Simulation summary

amorphous InGaZnO4 (cooled at 270 K/ps), O atom (neighbours Zn at 1.98 Å (which has 4 O), Zn at 2.11 Å (3 O), In at 2.13 Å (6 O), In at 2.16 Å (5 O); 2.82 Å from the defect) at an O vacancy (charge 0; the missing O was bonded to 2 In and 1 Zn; nearest metals Zn at 1.7 Å, In at 1.8 Å, In at 2.3 Å, Ga at 3.2 Å and Ga at 3.2 Å)
functional: LAK with a full core hole on r2SCAN geometries
remark: such values missed their lab check; a learned potential made the glass
shift in the O K-edge absorption threshold with respect to the same atom without the defect: -0.32 eV
O K-edge XAS centroid shift vs. the same atom in the defect-free structure: -0.01 eV